Computed values

formula & system & method & remark & ΔΦB for electrons (P away from electrode − P toward electrode) [eV] \\
\hline
ferroelectric o-phase (Pca21) Hf0.5Zr0.5O2 (001) layer between two grounded Ta-terminated TaN (111) contacts & 8 cation planes thick, ordered alloy, rock-salt TaN strained to fit the film, abrupt single-domain model, polarization counted from cubic fluorite, with 1/2 H added for each outermost cation at its top interface, at the bottom electrode & TASK on r²SCAN+rVV10 geometries & the same calculation in r2SCAN+rVV10 missed its lab check; an electrode reconstructed; includes any change in the interface's bonding & -0.88 \\
(0001)-oriented wurtzite-type Al0.86B0.14N between N-terminated MoN(0001) electrodes at zero bias & 8 cation monolayers, alloy ordered with zigzag chains of the minor cation, misfit taken up by straining the NiAs-type MoN, atomically abrupt interfaces, no domain walls & PBEsol on r²SCAN+rVV10 geometries & the same calculation in r2SCAN+rVV10 missed its lab check; the electrode is strained by up to 6.4%; an electrode reconstructed; sensitive to spin; includes any change in the interface's bonding & 1.36 \\
short-circuited SrVO3(001)/ZrO2(001)/SrVO3(001) capacitor with a polar Pca2_1 film and VO2-terminated electrodes & 8-cation-plane film, cubic perovskite SrVO3 lattice-matched to the film, atomically abrupt single-domain model, cubic fluorite (Fm-3m) reference for P & spin-polarized r²SCAN+rVV10 on geometries relaxed without spin & the same calculation in r2SCAN+rVV10 missed its lab check; the electrode is strained by up to 6.3%; an electrode reconstructed; sensitive to spin; includes any change in the interface's bonding & -1.12 \\
Mo/o-Hf0.5Zr0.5O2/Mo stack in short circuit ((001)-oriented Pca2_1 film, (110)-oriented metal) & thickness 8 cation layers, ordered alloy, in-plane biaxial strain -2%, bcc-Mo strained to the film's lattice, single domain, abrupt interfaces, cubic fluorite as the polarization reference & RPBE on r²SCAN+rVV10 geometries & the same calculation in r2SCAN+rVV10 missed its lab check; includes any change in the interface's bonding & -0.24 \\